First-principles data

Formula & Space group & System & Theory & Remark & Result \\
\hline
GaAl2P3 & Immm & same cell size and shape as GaAl2As3 & DFT-LDA & - & computed electronic band gap 0.00 eV \\
Mg2SnPbPAs3 & P1 & - & MGGAC & - & computed electronic band gap 1.31 eV \\
Al4N2PAs & P3m1 & same cell size and shape as Ga4N2PAs & PET-OMat-S (machine-learned potential) & without LO-TO splitting & top zone-centre optical mode 662 cm⁻¹ \\
NaBiSTe & R3m & - & DFT (PBEsol) & - & conduction-band effective mass 0.16 m0 \\